crystal  space group  case  functional  remark  result
CdMn2UO6  R3  -  r²SCAN+U+rVV10  -  density 7.14 g/cm3; formation energy with respect to competing phases 34 meV per atom
Na₂BaMgI₆  Pc  -  DFT (r2SCAN)  -  E_f -1.56 eV per atom
Mn2Cu2C  P-3m1  -  DFT (r2SCAN)  -  volume 11.2 Å3/atom
Ca3Mg2As2S2  R-3m  -  DFT (r2SCAN)  -  E_f -1.70 eV per atom
Mn₂ZnAl  Fm-3m  -  DFT (r2SCAN)  -  E_f -0.17 eV per atom
Cr2Ga3Si  P4mm  -  DFT (r2SCAN)  -  largest site-resolved magnetic moment 3.42 μB; μ0M 0.00 T; magnitude of the spin polarization at the Fermi level 0.00 %; energy of the lowest non-ferromagnetic order relative to the ferromagnetic state -218 meV per magnetic atom
Sc2Mg3Co3  R-3m  -  DFT (r2SCAN)  -  E_f -0.04 eV per atom
Zn₁₁Fe₂O₁₄  P2/m  -  r²SCAN+U  -  density 5.58 g/cm3; formation energy with respect to competing phases 16 meV per atom
TiTa₂V₂C₄As  P6₃/mmc  (0001) slab  DFT (PBEsol)  -  vacuum work function 5.24 eV
Ba2BiCoO5  Ama2  -  r²SCAN+U  -  net magnetic moment μ 0.00 μB per atom
Ac₃Fe₂Ge₆  P-4m2  -  DFT (r2SCAN)  -  density 8.10 g/cm3; formation energy with respect to competing phases 50 meV per atom; cohesive energy of the solid 4.46 eV per atom; N(EF) 0.42 per eV per atom
Zr₂Mn₃Ge  P6₃/mmc  -  DFT (r2SCAN)  -  largest site-resolved magnetic moment 3.39 μB; μ0M 0.00 T; magnitude of the spin polarization at the Fermi level 0.00 %; energy of the lowest non-ferromagnetic order relative to the ferromagnetic state -52 meV per magnetic atom
CaCdVO3Te  P21  -  DFT (r2SCAN)  -  E_f -2.17 eV per atom
Cd₃GaCr₈AsS₁₅  Pm  -  DFT (r2SCAN)  -  E_f -0.96 eV per atom
Y2HfSi  Pbcm  -  DFT (r2SCAN)  -  E_f -0.49 eV per atom
Co₂Zr₂TaN₅  P-1  -  DFT (r2SCAN)  -  largest site-resolved magnetic moment 2.18 μB; μ0M 0.00 T; magnitude of the spin polarization at the Fermi level 0.00 %; energy of the lowest non-ferromagnetic order relative to the ferromagnetic state -115 meV per magnetic atom
Li₂Ti₃VN₆  C2/m  double counting: following, bands: pbesol, kelvin: 600  PBEsol+DMFT at 600 K  -  smaller of the magnetic-ion shares of the valence and conduction band edge states in DMFT, taken as 0 when no gap exists or a wide band sets it 0.00 %
LiBe₄N₃  Cmcm  -  DFT (r2SCAN)  -  bulk modulus K 155 GPa
TaRhZn  P4/nmm  compare: mixture  BEEF-vdW  -  BEEF-vdW formation energy -0.429 eV per atom; σ(ΔEf) over the BEEF-vdW ensemble 0.025 eV per atom; ensemble uncertainty of the reaction energy for formation from the competing phases 27 meV per atom; fraction of the ensemble in which it is lower in energy than the mixture of competing phases 79 %
CuSbSe  Pmn2₁  -  DFT (r2SCAN)  -  E_f -0.10 eV per atom
Fe3GaVO8  Cm  -  r²SCAN+U, by a search for non-collinear orders  -  total magnetic moment allowing for noncollinear order 6.90 μB per formula unit
Mo₂Sb₃P₂  Amm2  -  r²SCAN+rVV10  -  volume 21.2 Å3/atom
Nb₄P₃N  P6₃/mmc  -  r²SCAN+rVV10  -  E_f -1.08 eV per atom
CuMg₄V₂O₁₀  C2  -  hybrid DFT (HSE06)  -  volume 10.7 Å3/atom
NbVFeAl5  I4mm  -  DFT (r2SCAN)  the magnetic order is undecided  largest site-resolved magnetic moment 2.54 μB; μ0M 0.30 T; magnitude of the spin polarization at the Fermi level 25 %; energy of the lowest non-ferromagnetic order relative to the ferromagnetic state 1 meV per magnetic atom
Ca₂TaWO₆  P2₁/c  -  DFT (r2SCAN)  -  modulus of rigidity (G) 82 GPa; elastic modulus (E) 213 GPa
ZrNiCu₂  I4/mmm  -  DFT (r2SCAN)  -  net magnetic moment μ 0.00 μB per atom
Re₂TcO₆  P-31m  -  r²SCAN+U  -  volume 10.6 Å3/atom
AlGe  P-1  -  DFT (r2SCAN)  -  theoretical band gap 0.00 eV
Ta₇B₂  P2/m  -  DFT (r2SCAN)  -  net magnetic moment μ 0.00 μB per atom
LaV₃SiBi  Amm2  -  DFT (r2SCAN)  the magnetic order is undecided  net magnetic moment μ 0.08 μB per atom
MnTiN  P4/nmm  -  DFT (r2SCAN)  -  modulus of rigidity (G) 103 GPa; elastic modulus (E) 250 GPa